Simulation summary

| Compound | Symmetry | Case | Functional | Remark | Result |
|---|---|---|---|---|---|
| cubic intermetallic NiAl | Pm-3m | isolated [111] wire in vacuum, 1.27 nm in diameter,, wire stoichiometry Al₂₇Ni₂₇, 54 atoms in the 1D unit cell, temperature 300 K, axial current flow | PBEsol on rescaled r2SCAN geometries | not checked against measurements | ballistic conductance 13.2 G₀; ballistic conductance per unit area 0.800 ×10¹⁵ S/m²; ballistic conductance per area normalized to the bulk value 0.738; bulk-normalized conductivity (CRTA, same τ as bulk) 0.493 |
| orthorhombic iridium silicide IrSi | Pnma | isolated [001] wire in vacuum, 0.59 nm in diameter,, wire stoichiometry Ir₆Si₆, 12 atoms in the 1D unit cell, temperature 300 K, axial current flow | PBEsol on rescaled r2SCAN geometries | not checked against measurements; partly reconstructed from the ideal cut; its moments gain little, and may vanish with more k-points | ballistic conductance for a Fermi level shift of -0.2 eV 2.24 G₀; ballistic conductance for a Fermi level shift of -0.1 eV 2.49 G₀; ballistic conductance for a Fermi level shift of +0.1 eV 2.09 G₀; ballistic conductance for a Fermi level shift of +0.2 eV 2.14 G₀ |
| cubic Al | Fm-3m | isolated [100] wire in vacuum, 0.45 nm in diameter,, 4-atom repeat unit, axial transport at 300 K | RPBE on rescaled r2SCAN geometries | not checked against measurements; run without spin, though it may be magnetic | ballistic conductance 3.99 G₀; ballistic conductance per unit area 1.87 ×10¹⁵ S/m²; ballistic conductance per area normalized to the bulk value 1.23; bulk-normalized conductivity (CRTA, same τ as bulk) 0.853 |
| cubic intermetallic RuAl | Pm-3m | isolated [111] wire in vacuum, 0.44 nm in diameter,, wire stoichiometry Al₃Ru₃, 6 atoms in the 1D unit cell, temperature 300 K, axial current flow | PBEsol on rescaled r2SCAN geometries | not checked against measurements | ballistic conductance for a Fermi level shift of -0.2 eV 3.54 G₀; ballistic conductance for a Fermi level shift of -0.1 eV 2.62 G₀; ballistic conductance for a Fermi level shift of +0.1 eV 1.93 G₀; ballistic conductance for a Fermi level shift of +0.2 eV 2.13 G₀ |
| cubic intermetallic PtAl | P2₁3 | isolated [100] wire in vacuum, 0.55 nm in diameter,, wire stoichiometry Al₄Pt₄, 8 atoms in the 1D unit cell, temperature 300 K, axial current flow | PBEsol on rescaled r2SCAN geometries | not checked against measurements; partly reconstructed from the ideal cut | ballistic conductance 4.90 G₀; ballistic conductance per unit area 1.60 ×10¹⁵ S/m²; ballistic conductance per area normalized to the bulk value 7.67; bulk-normalized conductivity (CRTA, same τ as bulk) 13.6 |
| orthorhombic rhodium silicide RhSi | Pnma | isolated [001] wire in vacuum, 0.62 nm in diameter,, wire stoichiometry Rh₇Si₇, 14 atoms in the 1D unit cell, temperature 300 K, axial current flow | r2SCAN meta-GGA | not checked against measurements | ballistic conductance for a Fermi level shift of -0.2 eV 0.771 G₀; ballistic conductance for a Fermi level shift of -0.1 eV 1.01 G₀; ballistic conductance for a Fermi level shift of +0.1 eV 1.34 G₀; ballistic conductance for a Fermi level shift of +0.2 eV 1.16 G₀ |
| cubic cobalt silicide CoSi | P2₁3 | isolated [111] wire in vacuum, 0.42 nm in diameter,, wire stoichiometry Co₅Si₅, 10 atoms in the 1D unit cell, temperature 300 K, axial current flow | RPBE on rescaled r2SCAN geometries | not checked against measurements; partly reconstructed from the ideal cut; a lower magnetic state may have been missed | ballistic conductance 1.15 G₀; ballistic conductance per unit area 0.622 ×10¹⁵ S/m²; ballistic conductance per area normalized to the bulk value 8.07; bulk-normalized conductivity (CRTA, same τ as bulk) 9.89; majority-spin fraction of the ballistic conductance 65 % |
| NiSi2 | Fm-3m | free-standing 0.63 nm diameter [110] nanowire, 9 atoms per repeat, as Ni3Si6, 300 K, current along the wire | PBEsol on rescaled r2SCAN geometries | not checked against measurements | ballistic conductance for a Fermi level shift of -0.2 eV 5.74 G₀; ballistic conductance for a Fermi level shift of -0.1 eV 4.92 G₀; ballistic conductance for a Fermi level shift of +0.1 eV 4.40 G₀; ballistic conductance for a Fermi level shift of +0.2 eV 4.69 G₀ |